Calculated properties

HISS predicts that the oxygen vacancy after F addition in the near-interface region of Al<sub>2</sub>O<sub>3</sub> (amorphous) on In<sub>2</sub>O<sub>3</sub>(001) (bixbyite) (1.2 Å into the amorphous Al2O3 from interface 1) (remark: one site in one model; a lower structure may be missing; not checked against measurements) has a binding energy E<sub>B</sub> of F (free-atom reference, ε<sub>F</sub> = E<sub>VBM</sub> of cubic bixbyite In<sub>2</sub>O<sub>3</sub>, positive for exothermic binding) of 2.33 eV, a F removal energy referenced to the free atom at E<sub>F</sub> = (E<sub>c</sub> + E<sub>v</sub>)/2 of bixbyite In<sub>2</sub>O<sub>3</sub> (positive if bound) of 4.10 eV and an E<sub>b</sub> vs. free F atom (E<sub>F</sub> = E<sub>c</sub> of bixbyite In<sub>2</sub>O<sub>3</sub>, > 0 if bound) of 5.88 eV.

HSE06 hybrid DFT predicts that a Si dangling bond (backed by three O) with added F near the interface of SiO2 on Si(001) (model 4) (3.8 Å into the amorphous SiO2 from interface 1) (remark: one site in one model; the site was built around H, so may be tight; a lower structure may be missing; not checked against measurements) has a binding energy of F relative to a free F atom (positive if bound), charge state 0 before and after binding of 6.93 eV, a binding energy relative to an isolated F atom with the Fermi level at the Si valence band maximum (positive = bound) of 5.67 eV, an E<sub>bind</sub> (isolated F atom reference, E<sub>F</sub> = E<sub>V</sub> + E<sub>g</sub>/2 of Si, > 0 if bound) of 6.23 eV and a binding energy referenced to a single F atom in vacuum (n-type limit with E<sub>F</sub> at the Si CBM, positive for exothermic binding) of 6.79 eV.

HISS gives V_O–F complex near the a-HfO<sub>2</sub>/a-SiO<sub>2</sub> interface (0.3 Å into the amorphous HfO2 from interface 1) (remark: one site in one model; not checked against measurements) a binding energy of F relative to a free F atom (positive if bound), charge state 0 before and after binding of 4.47 eV and an energy released on binding a free F atom, with the Fermi level at the conduction-band minimum of amorphous HfO<sub>2</sub> of 7.79 eV.

HISS gives an O vacancy with added F near the interface of amorphous HfO2 on monolayer MoS2 (1.1 Å into the amorphous HfO2 from interface 1) (remark: one site in one model; the defect moves or rebonds away from this site; a lower structure may be missing; not checked against measurements) a binding energy (positive if bound) relative to a free F atom (Fermi level at the VBM of monolayer MoS2) of 3.07 eV, a binding energy (positive if bound) relative to a free F atom (Fermi level at mid-gap of monolayer MoS2) of 4.14 eV and a binding energy (positive if bound) relative to a free F atom (Fermi level at the CBM of monolayer MoS2) of 5.22 eV.